- Sn$_2$Ge$_5$C (P3m1): PET-OMat-S (machine-learned potential) Hill shear modulus 25.52 GPa, E$_{Hill}$ 66.16 GPa, C$_{11}$ 79.12 GPa, C$_{12}$ 44.36 GPa, C$_{13}$ 29.83 GPa, C$_{33}$ 124.6 GPa